Calculated properties

Crystal  Symmetry  System  Method  Remark  Isotropic ¹¹⁹Sn hyperfine coupling a [MHz]  Axial ¹¹⁹Sn hyperfine coupling b (A∥ = a + 2b) [MHz]
rutile SnO2  P42/mnm, no. 136  In atom occupying a Sn lattice site, charge +1, spin 1, about C2v symmetry, nucleus: Sn with 6 O at 2.06 to 2.07 Å, 3.73 Å from the atom with the most spin, mean of 2 alike  DD-PBE0 on HSE06 geometries  the isotropic part lacks core polarization  5.68  -0.24